Simulation summary

the elementary step HCOOH* → CHOH* + O* on PF3-covered Ru(0001) with 2.9 preadsorbed PF3 per nm² (1.02 nm² surface supercell) was studied in harmonic transition-state theory on optB88-vdW//rev-vdW-DF2 (remark: the same calculation in rev-vdW-DF2 missed its lab check on clean surfaces' barriers; an adsorbed state may be short-lived), where its log10 of the backward rate constant in s⁻¹ (300 °C, per site at unit coverages) equals 2.4.
the reaction ZnI* → Zn* + I* on Mo(110) was studied in harmonic transition-state theory on optB88-vdW//rev-vdW-DF2 (remark: the same calculation in rev-vdW-DF2 missed its lab check on barriers), where its log10 of the backward rate constant in s⁻¹ (300 °C, per site at unit coverages) equals 10.2.
the reaction Ir(cod)(Cp)* + O* → Ir(Cp)* + cyclo[CH(O)CH2CH2CHCHCH2CH2CH]* on Ir(211) (cod: 1,5-cyclooctadiene) was studied in harmonic transition-state theory on RPBE//rev-vdW-DF2 (remark: the saddle is only one stage's, and another may be higher; the barrier may be far too high, as the path may not begin at the reactant's lowest pose; DFT didn't follow the whole path), where its log10 of the backward rate constant in s⁻¹ (300 °C, per site at unit coverages) equals -25.8.
the reaction SiH4* → SiH3* + H* on Si-terminated TaSi2(10-12) precovered with 7.9 Br per nm² (1.53 nm² cell) was studied in harmonic transition-state theory on RPBE//rev-vdW-DF2 (remark: the surface itself rearranges; an adsorbed state may be short-lived; the layer has a lower arrangement that the search missed; the layer rearranges into a higher form than its reference, and a lower one may exist; may include a further rebuilding of the surface; getting through the layer probably has a higher barrier), where its log10 of the backward rate constant in s⁻¹ (300 °C, per site at unit coverages) equals 8.3.
Within harmonic transition-state theory on rev-vdW-DF2, the reaction AlCpI2* → AlCpI* + I* on Al/Cu-terminated θ-CuAl2(101) (remark: this method missed its lab check on barriers; a lower minimum than the products' lies just after the saddle) is found to have a log10 of the backward rate constant in s⁻¹ (300 °C, per site at unit coverages) of 12.7.
Within harmonic transition-state theory on r²SCAN+rVV10//rev-vdW-DF2, SiH2Cl2* → SiHCl2* + H* on a NiSi(111) slab (Ni/Si-terminated) with a preadsorbed Cp coverage of 1.9 nm⁻² (1.54 nm² surface supercell) (remark: the same calculation in rev-vdW-DF2 missed its lab check on clean surfaces' barriers; getting through the layer probably has a higher barrier; no saddle, as the path falls straight to the products) is found to have a log10 of the backward rate constant in s⁻¹ (300 °C, per site at unit coverages) of -0.3 and a log10 of the reaction probability per collision from the gas (300 °C, if the layer doesn't block it) of -0.1.
SiH3CH3* → SiH2CH3* + H* on CsCl-type RuSi(110), Ru/Si termination, 2.1 C(CH2)3 per nm² precoverage (0.97 nm² cell, tmm: trimethylenemethane) was studied in harmonic transition-state theory on optB88-vdW//rev-vdW-DF2 (remark: the same calculation in rev-vdW-DF2 missed its lab check on clean surfaces' barriers), where its log10 of the backward rate constant in s⁻¹ (300 °C, per site at unit coverages) equals 8.2 and its log10 of the reaction probability per collision from the gas (300 °C, if the layer doesn't block it) equals 0.0.
the reaction Ti(CH3)2Cp2* + H* → Ti(CH3)Cp2* + CH4* on Si/Ti-terminated C54-TiSi2(131) (axes a < b < c) was studied in harmonic transition-state theory on optB88-vdW//rev-vdW-DF2 (remark: the same calculation in rev-vdW-DF2 missed its lab check on barriers; an adsorbate's ring lies on the surface, and has nearly left its metal; only an estimate, as no saddle converged), where its log10 of the backward rate constant in s⁻¹ (300 °C, per site at unit coverages) equals -6.6.
Within harmonic transition-state theory on rev-vdW-DF2, the reaction Co(tmeda)Cl2* → Co(CH3N(CH3)CH2CHN(CH3)CH3)Cl2* + H* on Co(0001) (tmeda: tetramethylethylenediamine) (remark: this method missed its lab check on barriers; the barrier may be far too high, as the path may not begin at the reactant's lowest pose; it probably has a faster way to split; further bonds break past the saddle) is found to have a log10 of the backward rate constant in s⁻¹ (300 °C, per site at unit coverages) of -3.6 and a log10 of the reaction probability per collision from the gas (300 °C) of -2.4.
Within harmonic transition-state theory on optB88-vdW//rev-vdW-DF2, Si3H8(ads) → SiH3SiH2SiH2(ads) + H(ads) on Mo3Si(110) (Si termination, Cl precoverage 8.9 nm⁻²) (1.35 nm² surface supercell) (remark: the same calculation in rev-vdW-DF2 missed its lab check on clean surfaces' barriers; the surface itself rearranges; the layer rearranges into a higher form than its reference, and a lower one may exist; an adsorbed state may be short-lived; the barrier may be too high, as the path starts above the reactants' lowest state; the saddle has no imaginary mode on a rigid slab; the barrier may be too low, as DFT didn't follow the whole path) is found to have a log10 of the backward rate constant in s⁻¹ (300 °C, per site at unit coverages) of 2.2.
Co(CH3C(O)CC(CH3)O)* → Co* + CH3C(O)CC(CH3)O* on Co/Si-terminated CoSi2(110) was studied in harmonic transition-state theory on optB88-vdW//rev-vdW-DF2 (remark: the same calculation in rev-vdW-DF2 missed its lab check on barriers; the surface itself rearranges; the barrier may be too low, as DFT didn't follow the whole path), where its log10 of the backward rate constant in s⁻¹ (300 °C, per site at unit coverages) equals 5.6.
Within harmonic transition-state theory on r²SCAN+rVV10//rev-vdW-DF2, the reaction TiCp(NH)Cl3* → TiCpCl3* + NH* on N/Ti-terminated TiN(100) (remark: the same calculation in rev-vdW-DF2 missed its lab check on barriers; an adsorbed state has a lower form, perhaps behind a barrier) is found to have a log10 of the backward rate constant in s⁻¹ (300 °C, per site at unit coverages) of 6.5.